crystal & system & theory & remark & result \\
\hline
(100) surface of Si0.5Ge0.5 in the 2×1 reconstruction with one F at each end of every dimer & etch step (*GeF)(*Si)2SiF + HF(g) → (*Si)2SiF2 + *GeHF (HF breaking the Si-Ge dimer bond), initial coordination shell of Si: F at 1.60 Å, two Si at 2.35 and 2.36 Å, Ge at 2.47 Å, rupture of the 2.47 Å bond, supercell area 1.22 nm² & HSE06-D3(BJ)//r2SCAN+rVV10 & r2SCAN+rVV10 missed its lab check on barriers; one random arrangement of the alloy & E_act (adsorbed reactants → TS) 1.36 eV; E(TS) − E(separated reactants) 0.99 eV; Ea (reverse) 2.50 eV \\
α-cristobalite SiO2(101) surface with 4.9 single silanols/nm² & etch step (*O)2SiF2 + MeOH(g) → (*O)SiF2(OCH3) + *OH (MeOH breaking the Si-O back bond; once the site has reacted with 1 HF), lateral cell size: 1.63 nm² & HSE06-D3(BJ)//r2SCAN+rVV10 & r2SCAN+rVV10 missed its lab check on barriers; a higher saddle may lie on the way & E_act (adsorbed reactants → TS) 1.33 eV; E(TS) − E(separated reactants) 0.54 eV; Ea (reverse) 0.57 eV \\
Ge(110) with H termination away from the reaction site & reaction H2O(g) → OH* + H* (dissociative adsorption) at two bonded surface atoms (bare Ge and bare Ge), 1.36 nm² simulation cell & HSE06-D3(BJ)//r2SCAN+rVV10 with a CCSD(T) cluster correction & r2SCAN+rVV10 missed its lab check on barriers & barrier height referenced to the adsorbed state 1.22 eV; apparent activation energy (TS relative to the separated reactants) 0.59 eV; energy barrier of the reverse step 2.00 eV \\
O-terminated TiN(111) with 1 ML O on the sites of the next N layer and H on 1/3 of the O atoms & reaction O-H* + Mo(MeCp)(CO)2(NO) → O-Mo(CO)2(NO)* + MeCpH (Mo(MeCp)(CO)2(NO) = dicarbonyl(methylcyclopentadienyl)(nitrosyl)molybdenum), 0.93 nm² periodic slab model & r2SCAN+rVV10 & this method missed its lab check on barriers; the path was followed in a higher electronic state & surface reaction barrier starting from the adsorbed state 1.46 eV; apparent barrier (transition state vs. separated reactants) 0.54 eV \\
Cu2O(100) model of the Cu native oxide, with 5.6 bridging OH sites per nm² & reaction RuCpEt(CO)2 → Ru(C5H5)Et(CO)* + CO (RuCpEt(CO)2 = dicarbonyl(cyclopentadienyl)(ethyl)ruthenium), 1.43 nm² periodic slab model & rev-vdW-DF2//r2SCAN+rVV10 & r2SCAN+rVV10 missed its lab check on barriers; a lower path may exist & surface reaction barrier starting from the adsorbed state 1.82 eV; apparent barrier (transition state vs. separated reactants) 1.17 eV \\
Si(100)-(2×1):H with one H on each dimer atom & etch step (*Si)Si(OH)3 + H2O(g) → *SiH + Si(OH)4(g) (H2O breaking the last Si-Si back bond; once the site has reacted with 2 H2O), in-plane supercell area: 1.18 nm2 & ωB97M-V//r2SCAN+rVV10 with a CCSD(T) cluster correction & r2SCAN+rVV10 missed its lab check on barriers; a higher saddle may lie on the way & E(TS) − E(adsorbed state) 1.59 eV; energy of the transition state relative to the isolated reactants 1.17 eV; energy barrier of the back reaction from the adsorbed products 2.65 eV \\
clean W(110) & reaction pyrrole → NC4H4* + H* (by N-H scission), 1.13 nm² periodic slab model & optB88-vdW//r2SCAN+rVV10 & r2SCAN+rVV10 missed its lab check on barriers & surface reaction barrier starting from the adsorbed state 1.13 eV; apparent barrier (transition state vs. separated reactants) -1.06 eV \\
hydroxyl-terminated α-Al2O3(0001), 15.3 bridging OH per nm² & reaction O-AlMeCl* + H2O → O-AlCl(OH)* + CH4 (co-reactant's ligand exchange; following O-H* + AlMe2Cl → O-AlMeCl* + CH4; the grafted Al is bonded to one O and two OH of the surface), 1.37 nm² simulation cell & RPBE//r2SCAN+rVV10 & r2SCAN+rVV10 missed its lab check on barriers & barrier height referenced to the adsorbed state 0.76 eV; apparent activation energy (TS relative to the separated reactants) 0.52 eV; reverse barrier height with respect to the products in their adsorbed state 2.23 eV \\
amorphous Ta2O5 with 4.7 OH per 100 Å² of surface & reaction O-H* + Ru(PhEt)(Et-chd) → O-Ru(Et-chd)(PhEt·H)* (Ru(PhEt)(Et-chd) = (1-ethyl-1,4-cyclohexadiene)(ethylbenzene)ruthenium), 1.27 nm² periodic slab model & r2SCAN+rVV10 & this method missed its lab check on barriers; a lower path may exist; one patch of a glass that a learned potential made; the slab has a lower form & surface reaction barrier starting from the adsorbed state 1.16 eV; apparent barrier (transition state vs. separated reactants) -0.32 eV \\
amorphous HfO2 with 6.7 OH per 100 Å² of surface & reaction benzaldehyde → benzaldehyde* (bound by its C and its O), 1.19 nm² periodic slab model & rev-vdW-DF2//r2SCAN+rVV10 & r2SCAN+rVV10 missed its lab check on barriers; one patch of a glass that a learned potential made & surface reaction barrier starting from the adsorbed state 0.55 eV; apparent barrier (transition state vs. separated reactants) -0.60 eV \\
amorphous InGaZnO4 with 6.9 OH per nm² & reaction O-InMe(dmp)* + H2O → O-In(OH)(dmp)* + CH4 (co-reactant's ligand exchange; following O-H* + InMe2(dmp) → O-InMe(dmp)* + CH4; the grafted In is bonded to two O of the surface; dmp = 3-dimethylaminopropyl), 1.16 nm² cell & RPBE//r2SCAN+rVV10 & r2SCAN+rVV10 missed its lab check on barriers; one patch of a glass that a learned potential made; the barrier may be largely the molecule's release from another site & E_act (adsorbed reactants → TS) 1.21 eV; ΔE‡ relative to separated reactants 1.01 eV; back-reaction barrier from the surface-bound products 1.68 eV \\
clean Pd(111) & reaction MoO2Cl2 → MoO2Cl* + Cl* (dissociative adsorption), 1.05 nm² simulation cell & rev-vdW-DF2//r2SCAN+rVV10 & r2SCAN+rVV10 missed its lab check on barriers; a barrierless path may exist; its electronic state is in doubt & barrier height referenced to the adsorbed state 0.00 eV; apparent activation energy (TS relative to the separated reactants) -1.21 eV; energy barrier of the reverse step 0.42 eV; maximum uphill energy along the reaction pathway, from any state to any later one 0.00 eV \\
α-AlF3(01-12) with one added AlF3 unit & ligand transfer F* + BCl3 → Cl* + BFCl2, which hands Cl to the added Al atom (originally bonded to 5 F), 1.92 nm² cell & HSE06-D3(BJ)//r2SCAN+rVV10 & r2SCAN+rVV10 missed its lab check on barriers; a higher saddle may lie on the way; much of the barrier may be the way back from a partly reacted state; the barrier may be largely the molecule's release from another site & E(TS) − E(adsorbed state) 1.17 eV; energy of the transition state relative to the isolated reactants 0.20 eV; energy barrier of the back reaction from the adsorbed products 0.91 eV; effective activation energy Ea,eff (largest uphill climb from any state to a later one, desorption included) 1.17 eV \\
bare Mo(110) & reaction [C6H17N2Si]* + Mo(PhEt)2 → [C6H17N2Si]Mo(PhEt)* + PhEt (Mo(PhEt)2 = bis(ethylbenzene)molybdenum) at a full inhibitor layer of bis(dimethylamino)dimethylsilane (bound by SiMe2(NMe2)2 → SiC6H17N2* + ½ H2; 2.0 per nm²), 1.54 nm² cell & r2SCAN+rVV10 & not checked against measurements; an unconfirmed saddle & surface reaction barrier starting from the adsorbed state 2.54 eV \\
β-Si3N4(0001) with 6.0 NH2 and 6.0 NH per nm² & reaction N-H* + SiMe3Cl → N-SiMe3* + HCl (first ligand exchange), 1.50 nm² cell & HSE06-D3(BJ)//r2SCAN+rVV10 & r2SCAN+rVV10 missed its lab check on barriers & barrier height referenced to the adsorbed state 1.02 eV; apparent activation energy (TS relative to the separated reactants) 0.50 eV; reverse activation barrier with an intermediate as starting state 0.61 eV; maximum uphill energy along the full pathway through desorption, from any state to any later one 1.02 eV \\
clean NiSi(010) (Pnma setting, b the shortest axis) & reaction aniline → C6H6N* + H* (by C-H scission), 1.13 nm² periodic slab model & r2SCAN+rVV10 & this method missed its lab check on barriers; the slab has a lower form & surface reaction barrier starting from the adsorbed state 1.44 eV; apparent barrier (transition state vs. separated reactants) -0.85 eV \\